DFT results

DFT (PBEsol) predicts that neutral antisite Te on the In sublattice in BaIn2Te4 in No. 97 (28-atom cell, from the pure elements) has an energy of formation of 2.18 eV.